Compound & Space group & Theory & Shear modulus [GPa] & Young's modulus [GPa] & experiment \\
\hline
RuNb$_{38}$O$_{39}$ & Pmmm, orthorhombic & DFT (r2SCAN) & 154 & 385 & - \\
Cs$_{12}$Ag$_5$BiCuV$_5$Te$_{24}$ & P1, triclinic & r²SCAN+rVV10 & 5 & 13 & - \\
LiCu$_3$SiSe$_4$ & Pnma, orthorhombic & DFT (r2SCAN) & 26 & 69 & - \\
indium monophosphide & P4$_2$/mnm, tetragonal & DFT (PBEsol) & 21 & 57 & InP (F-43m): shear modulus = 33 GPa; InP (zincblende, F-43m): Young's modulus = 92 GPa (single crystal, 300 K, any direction within (111) plane, derived from measured elastic constants, ultrasound velocity) \\